Calculated properties

According to r2SCAN+rVV10, a bilayer of HfSSe (Se-Hf-S from the bottom) on GaSe with its upper layer shifted 7/12 of the cell's long diagonal from AbbA AcB stacking (sites lettered from the bottom, anions in capitals, strained to a common lattice, AbbA BaC is at 1/3) (remark: not checked against measurements) has an energy relative to AbbA BaC stacking of 0.04 meV per unit cell, an interlayer spacing between the facing atomic planes of 3.278 Å and an electrostatic potential step (vacuum above minus below) of 10.3 mV.